Computed values

According to DD-PBE0 on HSE06 geometries, an O(N)-Zr(Al) pair in wurtzite AlN (P6_3mc) (charge +1, spin 1/2, about Cs symmetry, nucleus: Al with 4 N at 1.88 to 1.90 Å, 3.28 Å from the atom with the most spin, mean of 2 alike) has a ²⁷Al quadrupolar coupling constant of -1.35 MHz and a Voronoi spin population of the atom of 0.007 electrons.
At the HSE level, Bi at the Al position in sapphire (Al2O3) (charge -1, spin 1/2, about C3 symmetry, nucleus: Al with 6 O at 1.80 to 1.99 Å, 3.92 Å from the atom with the most spin, mean of 3 alike) shows a ²⁷Al quadrupolar coupling constant of -5.22 MHz, a η of 0.65, a Voronoi spin population of the atom of 0.002 electrons and a spin-up minus spin-down p occupation in the atom's PAW sphere of 0.001 electrons.